tetragonal Sc2RuSn(110) surface [P4/mmm, No. 123], 6.8 Å film by HSE03 (remark: doubtful) → density of states within about 0.2 eV of the Fermi level 0.571 states/eV per atom
cubic TmPt3 [Pm-3m, No. 221] by r²SCAN → density of states within about 0.2 eV of the Fermi level 2.444 states/eV per atom, mean Fermi velocity 1.338 10⁵ m/s, spin polarisation near the Fermi level -74.88 %, largest spin moment on one atom 1.778 μB
orthorhombic Hf2CuSi4(001) surface [Cmcm, No. 63], 5.5 Å film by r²SCAN (remark: doubtful) → density of states within about 0.2 eV of the Fermi level 0.549 states/eV per atom
hexagonal V4AlC2P(11-20) surface [P-6m2, No. 187], 5.9 Å film by HSE06 → density of states within about 0.2 eV of the Fermi level 0.474 states/eV per atom
SrRhGa [P4/nmm], (101) surface, 7.5 Å film by r²SCAN+SOC → density of states within about 0.2 eV of the Fermi level 0.668 states/eV per atom
vanadium dioxide(R), (101) surface plane, 9.5 Å film by WC → density of states within about 0.2 eV of the Fermi level 0.330 states/eV per atom, spin polarisation near the Fermi level 93.49 %, largest spin moment on one atom 1.441 μB
orthorhombic lanthanum cobaltite(001) surface [Pnma, No. 62], 8.1 Å film by r²SCAN → density of states within about 0.2 eV of the Fermi level 0.227 states/eV per atom, spin polarisation near the Fermi level -58.86 %, largest spin moment on one atom 2.203 μB
tetragonal Nb4CrSi3(101) surface [I4/mcm, No. 140], 4.4 Å film by HSE06 → density of states within about 0.2 eV of the Fermi level 0.430 states/eV per atom
tetragonal VW(001) surface [P4/nmm, No. 129], 12.2 Å film by rev-vdW-DF2 → density of states within about 0.2 eV of the Fermi level 1.323 states/eV per atom
trigonal HfTi3Bi2P2(11-20) surface [P3m1, No. 156], 5.5 Å film by r²SCAN (remark: doubtful) → density of states within about 0.2 eV of the Fermi level 0.306 states/eV per atom
tetragonal Ca2Mg3Y(110) surface [P4/mmm, No. 123], 8.1 Å film by HISS → density of states within about 0.2 eV of the Fermi level 0.885 states/eV per atom
rhombohedral Zr2AlN(11-20) surface [R-3m, No. 166], 9.6 Å film by HSE06 → density of states within about 0.2 eV of the Fermi level 0.356 states/eV per atom
PdNi4, thin film exposing the (110) face, about 8 Å thick ({210} on the underlying cubic axes), with Pt for the outermost Ni by HSEsol → density of states within about 0.2 eV of the Fermi level 0.236 states/eV per atom, spin polarisation near the Fermi level 8.79 %, largest spin moment on one atom 1.362 μB
tetragonal Ta8Cr [I4/mmm, No. 139] by HISS → density of states within about 0.2 eV of the Fermi level 0.938 states/eV per atom
tetragonal CsNaSb(100) surface [I4/mmm, No. 139], 10.9 Å film by WC → density of states within about 0.2 eV of the Fermi level 0.707 states/eV per atom
orthorhombic Ag4CuIn(010) surface [Amm2, No. 38], 8.8 Å film by MS-PBEl (remark: doubtful) → density of states within about 0.2 eV of the Fermi level 0.378 states/eV per atom
tetragonal TiRuAgAl(100) surface [I-4m2, No. 119], 3.7 Å film by r²SCAN+rVV10 (remark: doubtful) → density of states within about 0.2 eV of the Fermi level 0.475 states/eV per atom
Ti2NbRu3, thin film exposing the (110) face, about 9 Å thick ({110} on the underlying cubic axes), with Ir for the outermost Ru by HISS → density of states within about 0.2 eV of the Fermi level 0.374 states/eV per atom
tetragonal Nb8Pt [I4/mmm, No. 139] by r²SCAN → density of states within about 0.2 eV of the Fermi level 0.784 states/eV per atom
HfZrS2Te2 [Cm], sheet, 1 layer by LDA → density of states within about 0.2 eV of the Fermi level 0.155 states/eV per atom
Zr3AuC [Cmcm] by AM05 → density of states within about 0.2 eV of the Fermi level 0.605 states/eV per atom
tetragonal NiCuAl2(110) surface [P4/mmm, No. 123], 6.1 Å film by r²SCAN → density of states within about 0.2 eV of the Fermi level 0.407 states/eV per atom
tetragonal Ti2Rh(110) surface [I4/mmm, No. 139], 6.4 Å film by vdW-DF-cx → density of states within about 0.2 eV of the Fermi level 1.462 states/eV per atom
trigonal Zr4Sn2CN(11-20) surface [P-3m1, No. 164], 6.6 Å film by PBEsol → density of states within about 0.2 eV of the Fermi level 0.675 states/eV per atom
Ti6CoSe2 [P-62m] by vdW-DF3-opt2 → density of states within about 0.2 eV of the Fermi level 0.719 states/eV per atom
monoclinic Au5Zn2Al2(110) surface [C2/m, No. 12], 8.2 Å film by HSE06 → density of states within about 0.2 eV of the Fermi level 0.253 states/eV per atom
tetragonal Pt4Cu3Sn(100) surface [I4/mmm, No. 139], 6.0 Å film by r²SCAN → density of states within about 0.2 eV of the Fermi level 0.612 states/eV per atom
hexagonal cobalt(0001) surface [P6/mmm, No. 191], 8.0 Å film by PBEsol → density of states within about 0.2 eV of the Fermi level 1.074 states/eV per atom, spin polarisation near the Fermi level -62.62 %, largest spin moment on one atom 1.990 μB
hexagonal HfTiPd4Al2 [P-6m2, No. 187] by HSE06 → density of states within about 0.2 eV of the Fermi level 0.479 states/eV per atom
tetragonal Mg3Sc4Cu(110) surface [P4/mmm, No. 123], 6.9 Å film by PBEsol → density of states within about 0.2 eV of the Fermi level 1.406 states/eV per atom
monoclinic zirconium ditelluride(010) surface [C2/m, No. 12], 5.8 Å film by vdW-DF3-opt1 → density of states within about 0.2 eV of the Fermi level 0.544 states/eV per atom
trigonal Au7In6Sb2(0001) surface [P-3m1, No. 164], 18.7 Å film by r²SCAN+SOC (remark: doubtful) → density of states within about 0.2 eV of the Fermi level 0.384 states/eV per atom